Computed values

With DFT (r2SCAN), we obtain for DyAuAl [Pnma] a resistivity at 300 K of a square wire 8 nm wide in r2SCAN of 38.2 μΩ cm.